compound; symmetry; functional; result
rhombohedral KMn2As2O8; R-3; PBE+U; "lattice constant a 5.123 Å; lattice constant c 27.02 Å"
trigonal Ga4PAs3; P3m1; PBE; "lattice constant a 4.008 Å; lattice constant c 13.21 Å; density 4.830 g/cm³; mean distance to the nearest neighbour 2.447 Å; shortest distance from Ga to its first shell of neighbours 2.399 Å; longest distance from Ga to its first shell of neighbours 2.496 Å"